Calculations on a 2D sheet of ordered As2Se1.5S1.5 with PBE yield a mixing energy relative to isostructural As2S3 and As2Se3 sheets of 2.064 meV/atom.